Relaxed structures from a DFT study of these cases:
- cleavage on the (10-10) plane of SnS2 (P-3m1); 1T polytype
- the (10-10) surface of SnS2 (P-3m1); 1T polytype, cut between atomic planes 1.06 Å apart, with S outermost on both sides

They can include metastable forms, forms that only their symmetry keeps from distorting, and reference structures, such as a clean host or a free molecule. Many lattices were held, and may come from another functional. Learned potentials proposed many of the starting structures, and made any amorphous part.

A slab (10 S and 5 Sn atoms), relaxed in r2SCAN+rVV10 with the first 3 atoms held:
15
Lattice="3.6628 0 0 0 5.9581 0 0 0 27.3" pbc="T T F"
S 1.831 4.494 12.594
S 0 1.464 13.652
Sn 1.831 0 14.709
S 1.831 5.497 6.014
S 0 1.444 7.139
Sn 1.831 0.113 8.386
S 0 4.553 9.373
S 1.831 1.504 10.523
Sn 0 5.955 11.54
S 0 4.49 15.755
S 1.831 1.454 16.835
Sn 0 5.94 17.88
S 1.831 4.461 18.901
S 0 1.371 20.059
Sn 1.831 5.842 21.099

A slab (10 S and 5 Sn atoms), relaxed in r2SCAN+rVV10 with the first 3 atoms held:
15
Lattice="3.6628 0 0 0 5.9581 0 0 0 27.3" pbc="T T F"
S 1.831 4.494 12.594
S 0 1.464 13.652
Sn 1.831 0 14.709
S 0.795 5.796 6.207
S 3.63 1.517 7.188
Sn 1.937 0.077 8.371
S 0.066 4.542 9.37
S 1.839 1.489 10.507
Sn 0.001 0 11.54
S 0 4.489 15.755
S 1.831 1.45 16.837
Sn 3.662 5.935 17.88
S 1.831 4.453 18.9
S 0 1.36 20.062
Sn 1.831 5.829 21.099

A slab (10 S and 5 Sn atoms), relaxed in r2SCAN+rVV10 with the first 3 atoms held:
15
Lattice="3.6628 0 0 0 5.9581 0 0 0 27.3" pbc="T T F"
S 0 1.465 12.594
Sn 1.832 0.001 13.651
S 0 4.495 14.709
S 0 1.126 5.969
Sn 1.832 0.246 7.345
S 0 4.58 8.317
S 1.832 1.55 9.479
Sn 0 0.004 10.47
S 1.832 4.506 11.526
S 1.832 1.454 15.777
Sn 0 5.956 16.833
S 1.832 4.41 17.823
S 0 1.38 18.986
Sn 1.832 5.714 19.957
S 0 4.834 21.334
